Computed values

- L12 Rh3Ta (Pm-3m), Re atom occupying a Ta lattice site, on 1 of 8 sublattice sites: DFT-r2SCAN density of states within about 0.4 eV of the Fermi level 0.578 states/eV per atom